3R-AgNiO₂
functional: DFT (PBE)
bulk modulus: 146 GPa